monoclinic As2Mo2O12Sr (space group P2_1/c) was studied in r²SCAN+rVV10, where its strength per volume of all the infrared lines between 770 and 1250 cm⁻¹ equals 34.59 km/mol per Å³.

orthorhombic Bi2MoO6 (space group Pca2_1) was studied in r²SCAN+rVV10, where its strength per volume of all the infrared lines between 770 and 1250 cm⁻¹ equals 3.88 km/mol per Å³.